| Crystal | Symmetry | Method | Energy of mixing from Ga3AlP4 and Ga3InP4 in the R3m structure [meV/atom] |
|---|---|---|---|
| Ga$_6$AlInP$_8$ | Pm | PBE | -1.379 |